Calculated properties

HSE06-D3(BJ)//r2SCAN+rVV10 with a CCSD(T) cluster correction run on Ge(111) surface with each topmost Ge atom bonded to one H atom, etch step (*Ge)3GeH + HCl(g) → (*Ge)3GeCl + H2(g) (HCl replacing H), cell area 1.25 nm² (remark: not checked against measurements) finished: adsorption energy before reaction (negative if bound) = -0.13 eV, reaction energy (from the separated reactants to the separated products) = -0.65 eV, reaction energy (from the separated reactants to the adsorbed products, before desorption) = -0.70 eV, desorption energy of the gaseous product = 0.05 eV
HSE06-D3(BJ)//r2SCAN+rVV10 with a ωB97M-V cluster correction run on F-terminated Si(111) with one F per top-layer Si atom, etch step (*Si)3Si• + C2F6(g) → (*Si)3SiF + CF3(CF2)(g) (the dangling bond taking F from C2F6), 1.15 nm² supercell (remark: not checked against measurements) finished: adsorption energy before reaction (negative if bound) = -0.20 eV, reaction energy (from the separated reactants to the separated products) = -0.32 eV, reaction energy (from the separated reactants to the adsorbed products, before desorption) = -0.47 eV, desorption energy of the gaseous product = 0.14 eV